Li₃Cu [Fm3̄m, No. 225] by r²SCAN -> E_f 0.06 eV/atom
Ge₃TeF₆ [P1, No. 1] by r²SCAN+D4 -> E_f -1.89 eV/atom
Li2Hf(CN2)3 [R-3c] by r²SCAN -> E_f -0.72 eV/atom
Rb₃V₅O₁₄ [P31m, No. 157] by r²SCAN -> E_f -2.55 eV/atom